## ordered Hf0.5Ti0.5Ag(110) surface [P4mm, No. 99], 4.7 Å film
PBEsol+DMFT results
largest persistent d-electron local moment in the paramagnet: 0.647 Bohr magnetons
maximum equal-time d-shell moment: 1.767 Bohr magnetons
effective mass enhancement: 1.453

## Nb3Rh [Fm-3m]
PBEsol+DMFT results
largest persistent d-electron local moment in the paramagnet: 0.094 Bohr magnetons
maximum equal-time d-shell moment: 1.736 Bohr magnetons
effective mass enhancement: 1.121

## Ru3Co5Si8 [R3, No. 146]
PBEsol+DMFT results
largest persistent d-electron local moment in the paramagnet: 0.303 Bohr magnetons
maximum equal-time d-shell moment: 1.397 Bohr magnetons

## MnAu2Ga(110) surface [Fm-3m, No. 225], 8.9 Å film
PBEsol+DMFT results
largest persistent d-electron local moment in the paramagnet: 3.983 Bohr magnetons
maximum equal-time d-shell moment: 4.052 Bohr magnetons

## α-NiMoO4 [C2/m, No. 12], substitutional Zn on the Ni site (site 2 of 2), 1 in 4
PBEsol+DMFT results
largest persistent d-electron local moment in the paramagnet: 1.832 Bohr magnetons
maximum equal-time d-shell moment: 1.887 Bohr magnetons

## Ti6WCo5 [Immm, No. 71]
PBEsol+DMFT results
largest persistent d-electron local moment in the paramagnet: 0.375 Bohr magnetons
maximum equal-time d-shell moment: 1.613 Bohr magnetons
effective mass enhancement: 1.503

## Ta2V2C3 [C2/m, No. 12]
PBEsol+DMFT results
largest persistent d-electron local moment in the paramagnet: 0.155 Bohr magnetons
maximum equal-time d-shell moment: 1.762 Bohr magnetons
effective mass enhancement: 1.160

## GaFe3N4 [P-43m, No. 215]
PBEsol+DMFT results
largest persistent d-electron local moment in the paramagnet: 0.582 Bohr magnetons
maximum equal-time d-shell moment: 1.995 Bohr magnetons
effective mass enhancement: 1.643

## TaFePt2 [P4/mmm, No. 123], neutral vacancy on the Ta sublattice, 32-atom cell
PBEsol+DMFT results
largest persistent d-electron local moment in the paramagnet: 1.780 Bohr magnetons
maximum equal-time d-shell moment: 2.320 Bohr magnetons

## GaAlNP [Pmn2_1, No. 31], substitutional Mn on the Al site, 25% Mn
PBEsol+DMFT results
largest persistent d-electron local moment in the paramagnet: 4.062 Bohr magnetons
maximum equal-time d-shell moment: 4.188 Bohr magnetons

## VSn2TaTe8 [P2/m, No. 10]
PBEsol+DMFT results
largest persistent d-electron local moment in the paramagnet: 1.494 Bohr magnetons
maximum equal-time d-shell moment: 2.298 Bohr magnetons
effective mass enhancement: 1.760

## Mn3N(11-20) surface [P-6m2, No. 187], 3.8 Å film
PBEsol+DMFT results
largest persistent d-electron local moment in the paramagnet: 3.828 Bohr magnetons
maximum equal-time d-shell moment: 3.925 Bohr magnetons

## TaP [I4_1md, No. 109], substitutional Mn on the Ta site, 25% Mn
PBEsol+DMFT results
largest persistent d-electron local moment in the paramagnet: 1.981 Bohr magnetons
maximum equal-time d-shell moment: 2.796 Bohr magnetons

## K3MnH5 [I4/mcm, No. 140]
PBEsol+DMFT results
remark: not the ground state
largest persistent d-electron local moment in the paramagnet: 4.694 Bohr magnetons
maximum equal-time d-shell moment: 4.728 Bohr magnetons

## W4PtCuAl10 [I4/mmm, No. 139], substitutional Fe on the Al site (next to 8 Al and 4 W), 10% Fe
PBEsol+DMFT results
largest persistent d-electron local moment in the paramagnet: 2.460 Bohr magnetons
maximum equal-time d-shell moment: 2.692 Bohr magnetons

## FeAlGe [I4mm, No. 107], substitutional As on the Ge site, 1 in 9
PBEsol+DMFT results
largest persistent d-electron local moment in the paramagnet: 0.825 Bohr magnetons
maximum equal-time d-shell moment: 1.802 Bohr magnetons

## V4CrMn [P4/mmm]
PBEsol+DMFT results
largest persistent d-electron local moment in the paramagnet: 0.210 Bohr magnetons
maximum equal-time d-shell moment: 1.929 Bohr magnetons
effective mass enhancement: 1.253

## ZrMnFeP2 [I-4m2, No. 119]
PBEsol+DMFT results
largest persistent d-electron local moment in the paramagnet: 0.208 Bohr magnetons
maximum equal-time d-shell moment: 1.806 Bohr magnetons

## Ti3Cr2C2N3 [R-3m, No. 166], neutral vacancy on the Cr sublattice, 40-atom cell
PBEsol+DMFT results
largest persistent d-electron local moment in the paramagnet: 2.278 Bohr magnetons
maximum equal-time d-shell moment: 2.737 Bohr magnetons

## Mg4Co3IrSn4 [I-42m, No. 121]
PBEsol+DMFT results
largest persistent d-electron local moment in the paramagnet: 0.295 Bohr magnetons
maximum equal-time d-shell moment: 1.385 Bohr magnetons
effective mass enhancement: 1.386

## MgFe2O4 [P2/m]
PBEsol+DMFT results
largest persistent d-electron local moment in the paramagnet: 4.622 Bohr magnetons
maximum equal-time d-shell moment: 4.656 Bohr magnetons

## Sc4Pd2Al [R-3m]
PBEsol+DMFT results
largest persistent d-electron local moment in the paramagnet: 0.000 Bohr magnetons
maximum equal-time d-shell moment: 0.790 Bohr magnetons
effective mass enhancement: 1.003

## pyrochlore Y2Mo2O7
PBEsol+DMFT results
largest persistent d-electron local moment in the paramagnet: 1.672 Bohr magnetons
maximum equal-time d-shell moment: 2.146 Bohr magnetons

## Zr6PdTe2 [P31m, No. 157], neutral vacancy on the Zr sublattice (11-fold site), 27-atom cell
PBEsol+DMFT results
largest persistent d-electron local moment in the paramagnet: 0.032 Bohr magnetons
maximum equal-time d-shell moment: 0.889 Bohr magnetons

## LiFeC2O6 [R-3, No. 148]
PBEsol+DMFT results
remark: not the ground state
largest persistent d-electron local moment in the paramagnet: 4.725 Bohr magnetons
maximum equal-time d-shell moment: 4.750 Bohr magnetons

## Ti2AgAl3 [R-3m, No. 166], neutral vacancy on the Ag sublattice, 24-atom cell
PBEsol+DMFT results
largest persistent d-electron local moment in the paramagnet: 0.585 Bohr magnetons
maximum equal-time d-shell moment: 1.733 Bohr magnetons

## Y2IrNiB2N2 [P-4m2, No. 115], neutral vacancy on the Ir sublattice, 32-atom cell
PBEsol+DMFT results
largest persistent d-electron local moment in the paramagnet: 0.038 Bohr magnetons
maximum equal-time d-shell moment: 1.045 Bohr magnetons

## IrPd [Fddd, No. 70]
PBEsol+DMFT results
largest persistent d-electron local moment in the paramagnet: 0.039 Bohr magnetons
maximum equal-time d-shell moment: 0.814 Bohr magnetons
effective mass enhancement: 1.034

## Pt3Ni7(100) surface [C2/m, No. 12], 12.8 Å film
PBEsol+DMFT results
largest persistent d-electron local moment in the paramagnet: 0.722 Bohr magnetons
maximum equal-time d-shell moment: 1.065 Bohr magnetons
effective mass enhancement: 2.197

## CoNi2, (0001) surface slab, about 12 Å thick ({111} on the underlying cubic axes), with Fe for the outermost Ni
PBEsol+DMFT results
largest persistent d-electron local moment in the paramagnet: 1.938 Bohr magnetons
maximum equal-time d-shell moment: 2.482 Bohr magnetons
effective mass enhancement: 3.012

## NbS3-I
PBEsol+DMFT results
largest persistent d-electron local moment in the paramagnet: 0.061 Bohr magnetons
maximum equal-time d-shell moment: 1.626 Bohr magnetons

## Mn2ZnC [P6_3/mmc, No. 194]
PBEsol+DMFT results
largest persistent d-electron local moment in the paramagnet: 1.711 Bohr magnetons
maximum equal-time d-shell moment: 2.494 Bohr magnetons